First-principles data

Cd(VO)2(PO4)2 in Fdd2 was studied in r2SCAN+U, where its electron occupation of the 4d subshell per cadmium atom equals 10, its barycentre of the filled part of the Cd 4d band referenced to the valence band edge Ev equals -7.34 eV, its electron occupation of the 3d subshell per vanadium atom equals 2.9, its barycentre of the filled part of the V 3d band referenced to the valence band edge Ev equals -3.17 eV, its electron occupation of the 3p subshell per phosphorus atom equals 1.0 and its barycentre of the filled part of the P 3p band referenced to the valence band edge Ev equals -6.18 eV. Within DFT-r2SCAN, CaLa2Cu2O6 in I4/mmm is found to have a Néel transition temperature of 294 K, a mean-field transition temperature TMF of 473 K, a Weiss constant θ of -296 K, a magnon bandwidth of 559 meV and a spin-wave velocity vsw (maximum) of 180 km s⁻¹. LaAu2Zn4 in P42/mnm was studied in DFT-r2SCAN, where its spectral width of the indefinite-permittivity range equals 0.00 eV and its average interband ε₂ between 800 and 2500 nm equals 51. Within DFT-HSE06, CuPt2Se4 in P2/m is found to have a calculated lowest direct bandgap of 0.90 eV, a calculated band gap including spin-orbit coupling of 0.49 eV and a calculated lowest direct energy gap with spin–orbit effects of 0.89 eV. NaLaCo4P4 in P4/mmm was studied in DFT-r2SCAN, where its ρλ along the worst axis equals 19.1 ×10⁻¹⁶ Ω m² and its current spin polarization equals 21 %. BaYAuTeSe2 in Cmcm was studied in r2SCAN+rVV10, where its electron effective mass equals 0.81 m₀. Within r2SCAN with spin–orbit coupling, Ba2In2O5 in I-42m is found to have a valence-band spin splitting Δv of 7 meV, a spin-splitting parameter α of the valence band of 0.10 eV Å and a conduction-electron spin splitting of 0.00 meV. Mg3Ga8 in C2/m was studied in DFT-r2SCAN, where its calculated bandgap equals 0.00 eV. Within r2SCAN+rVV10, C6H18N4O6 in P21/c is found to have an electron occupation of the 2p subshell per nitrogen atom of 2.9 and a barycentre of the filled part of the N 2p band referenced to the valence band edge Ev of -7.09 eV. RhAg2Ga8 in C2/m was studied in DFT-r2SCAN, where its L* (CIELAB colour) equals 87, its CIELAB a* equals -1, its yellowness (b*) equals 1 and its chroma in the CIE L*a*b* colour space equals 1. Within DFT-r2SCAN, Tl3SrZn2F9 in P-3m1 is found to have an electron occupation of the 2p subshell per fluorine atom of 5.7 and a barycentre of the filled part of the F 2p band referenced to the valence band edge Ev of -2.57 eV. Within DFT-r2SCAN, Cd4ZnF10 in R-3m is found to have an electron effective mass of 0.43 m₀. Within DFT-r2SCAN, Ca2Pd4AuAs3 in P-4m2 is found to have a Ca 3d partial density of states at the Fermi level per eV per Ca atom of 0.34, a Pd 4d partial density of states at the Fermi level per eV per Pd atom of 0.48, an Au 5d partial density of states at the Fermi level per eV per Au atom of 0.18, an As 4s partial density of states at the Fermi level per eV per As atom of 0.071 and an As 4p partial density of states at the Fermi level per eV per As atom of 0.74. C16H14NPS2 in Pc was studied in r2SCAN+rVV10, where its electron occupation of the 2p subshell per nitrogen atom equals 3.0, its barycentre of the filled part of the N 2p band referenced to the valence band edge Ev equals -6.42 eV, its electron occupation of the 3p subshell per sulfur atom equals 4.0 and its barycentre of the filled part of the S 3p band referenced to the valence band edge Ev equals -2.53 eV. MgHfCo4 in F-43m was studied in DFT-r2SCAN, where its R(450 nm) equals 54 %, its R(550 nm) equals 56 %, its R(633 nm) equals 62 % and its R(650 nm) equals 62 %. TiNb2Pt in P42/mmc was studied in DFT-r2SCAN, where its mean Bader charge on titanium atoms equals 1.07 e, its mean Bader charge on niobium atoms equals 0.63 e and its mean Bader charge on platinum atoms equals -2.33 e. Within DFT-r2SCAN, HfFeSn in P-62m is found to have an average atomic basin volume of hafnium from Bader analysis of 15.1 Å³, an average atomic basin volume of iron from Bader analysis of 16.6 Å³ and an average atomic basin volume of tin from Bader analysis of 21.4 Å³. ZnB3O4(OH)3 in P21/c was studied in DFT-r2SCAN, where its elastic constant C46 equals -5.7 GPa. Within DFT-r2SCAN, Pd2AsO4 in P-1 is found to have a Fermi-level density of states of 0.28 per eV per atom. Within DFT-r2SCAN, CaPdAu in Imma is found to have a Drude plasma energy ħΩ_p of 4.32 eV, a square root of the mean-square Fermi velocity of 7.11 ×10⁵ m/s, an electrical resistivity times electron MFP of 19.6 ×10⁻¹⁶ Ω m², a minimum plasma energy ħω_p of 3.91 eV, a maximum plasma frequency of 4.79 eV and a figure of merit ρλ along the optimal transport axis of 17.0 ×10⁻¹⁶ Ω m². Within r2SCAN+U, Rb3ZnMn2F9 in P-3m1 is found to have a convex hull distance ΔE_hull of 0.0 meV per atom and a density ρ of 4.52 g/cm3. KPuSn2Cl8 in P-1 was studied in r2SCAN+rVV10 shifted to the HSE06 gap, where its long-wavelength index of refraction equals 1.80, its ε∞ equals 3.23, its refractive index at 589 nm equals 1.83, its Δn (long-wavelength limit) equals 0.048, its refractive-index anisotropy at 589 nm equals 0.054 and its Abbe number (νd) equals 33. RhPdBi4 in P4/mmm was studied in r2SCAN+rVV10, where its G-modulus equals 25.4 GPa, its Young's modulus of elasticity equals 69.9 GPa, its Poisson's ratio ν equals 0.37, its density ρ equals 11.5 g/cm3, its bulk modulus B equals 91.7 GPa and its universal anisotropy factor AU equals 0.85. Li3PrSb2 in P-3m1 was studied in DFT-r2SCAN, where its Im ε_inter at ħω = 0.5 eV equals 0.08, its Im ε_inter at ħω = 0.75 eV equals 0.04, its Im ε_inter at ħω = 1 eV equals 3.2, its Im ε_inter at ħω = 1.25 eV equals 11, its Im ε_inter at ħω = 1.5 eV equals 12 and its Im ε_inter at ħω = 2 eV equals 13. Within DFT-r2SCAN, Hf2PdSb3 in P-4m2 is found to have a R(450 nm) of 42 %, a R(550 nm) of 46 %, a R(633 nm) of 55 % and a R(650 nm) of 57 %. Within DFT-r2SCAN, Sc2CoGa in Fm-3m is found to have a Sc 3d partial density of states at the Fermi level per eV per Sc atom of 0.51, a Co 3d partial density of states at the Fermi level per eV per Co atom of 0.20, a Ga 4s partial density of states at the Fermi level per eV per Ga atom of 0.010 and a Ga 4p partial density of states at the Fermi level per eV per Ga atom of 0.092. Within DFT-r2SCAN, Rb2NpNb3O12 in R-3m is found to have a valence-band separation Ev1 − Ev2 of 0.02 eV. Within r2SCAN+rVV10, TlCuPuSe3 in Cmcm is found to have a mean Bader charge on thallium atoms of 0.62 e, a mean Bader charge on copper atoms of 0.35 e, a mean Bader charge on plutonium atoms of 1.76 e and a mean Bader charge on selenium atoms of -0.91 e. Within DFT-r2SCAN, MgAg3 in P63/mmc (remark: metallic, and in good metals electrons carry most of the heat) is found to have an electron thermal conductivity ke at room temperature (WF law) of 210 W/m-K, a ratio of bulk modulus to shear modulus of 2.93, a speed of sound (longitudinal) of 3.94 km s⁻¹, a transverse sound velocity of 1.91 km s⁻¹, a Debye velocity of 2.14 km s⁻¹, a Debye temperature of 246 K and a minimal lattice thermal conductivity (k_min) of 0.64 W/m-K. Within DFT-r2SCAN, CrAu14In in Amm2 is found to have an electron occupation of the 5p subshell per indium atom of 2.5 and a normalized first moment of the occupied In 5p projected density of states about EF of -4.33 eV. Within DFT-HSE06, Rb2Pt(CN)4 in Imma is found to have a calculated lowest direct bandgap of 3.48 eV, a calculated band gap including spin-orbit coupling of 3.27 eV and a calculated lowest direct energy gap with spin–orbit effects of 3.27 eV. Zr3MnFe8 in R3m was studied in DFT-r2SCAN, where its Zr 4d partial density of states at the Fermi level per eV per Zr atom equals 0.33, its Mn 3d partial density of states at the Fermi level per eV per Mn atom equals 0.15 and its Fe 3d partial density of states at the Fermi level per eV per Fe atom equals 0.33.